With HSE, we obtain for F interstitial near the amorphous Al2O3/amorphous InGaZn4O7 interface (3.7 Å deep in the amorphous Al2O3 measured from interface #1, number of Al bonds 1 for charge +1 e and 2 for charge -1 e) (remark: one site in one model; shallow levels aren't counted; includes a wider rearrangement of the stack; the defect moves or rebonds away from this site; its depth differs with its charge) a stable charge state at the a-InGaZn4O7 VBM of 1 e and a q at EF = E_CBM of amorphous InGaZn4O7 of -1 e.